Simulation summary

At the r2SCAN+rVV10 level, orthorhombic Ba₂GaSb₂ (Ibam, No. 72) shows an imaginary part of the dielectric constant due to interband transitions at 0.5 eV of 6.2, an imaginary part of the dielectric constant due to interband transitions at 0.75 eV of 10, an imaginary part of the dielectric constant due to interband transitions at 1 eV of 10, an imaginary part of the dielectric constant due to interband transitions at 1.25 eV of 7.0, an imaginary part of the dielectric constant due to interband transitions at 1.5 eV of 6.6 and an imaginary part of the dielectric constant due to interband transitions at 2 eV of 8.9.
According to DFT-r2SCAN, tetragonal LaO₂PuTe (I4mm, No. 107) has a conduction-band effective mass of 3.40 m_0.
According to DFT-r2SCAN, Y3ZrAl8 (P3m1) has a smallest aluminum–aluminum separation d_min of 2.66 Å, a nearest-neighbour Zr–Al distance of 3.16 Å and a nearest-neighbour Y–Al distance of 3.18 Å.
At the DFT-r2SCAN level, trigonal Ga₆RhY₂ (P3̄m1, No. 164) shows a per-atom electron population of the occupied Y(4d) states of 2.1, an occupied Y 4d band centre relative to EF of -2.54 eV, a per-atom electron population of the occupied Rh(4d) states of 8.4, an occupied Rh 4d band centre relative to EF of -2.63 eV, a per-atom electron population of the occupied Ga(4s) states of 1.0 and an occupied Ga 4s band centre relative to EF of -6.58 eV.
At the DFT-r2SCAN level, cubic CoIrMnSn (F4̄3m, No. 216) shows a CIELAB lightness L* of 72, a color coordinate a* of -4, a b* coordinate in CIELAB colour space of -4 and a metric chroma C*ab of 6.
According to r2SCAN+rVV10, orthorhombic sodium tin bromide (NaSnBr₃) (Cmc2₁, No. 36) has a nearest-neighbour Sn–Br distance of 2.71 Å and a nearest-neighbour Na–Br distance of 2.90 Å.
At the DFT-r2SCAN level, tetragonal Nb₅PdRh₄ (P4/mmm, No. 123) shows a C_abs/V of a small sphere in water (400–700 nm) of 11 μm²/μm³ and a C_abs/V of a small sphere in water (700–1350 nm) of 4.4 μm²/μm³.
At the DFT-r2SCAN level, cubic Fe₁₂Mn₁₇ (I4̄3m, No. 217) shows a total magnetic moment per atom of 0.21 μB/atom.
At the r2SCAN+rVV10 level, monoclinic ordered ZrTe₀.₅S₁.₅ (C2/m, No. 12) shows a conduction-band effective mass of 0.81 m_0.
At the r2SCAN+U level, FeTiF6 (P-1) shows a nearest-neighbour Ti–F distance of 1.87 Å and a nearest-neighbour Fe–F distance of 2.02 Å.
At the r2SCAN+rVV10 level, monoclinic C₅H₃N₂S₂ (P2₁, No. 4) shows a hull distance of 342 meV/atom, an E_coh per atom of 4.91 eV/atom and a density of 1.86 g/cm³.
According to r2SCAN with spin–orbit coupling, hexagonal FePd₅ (P6̄2m, No. 189) has a magnetocrystalline anisotropy K of -0.62 MJ/m³, an E_MCA of -0.34 meV per magnetic atom and a spin-only saturation magnetization μ₀M_s of 0.67 T.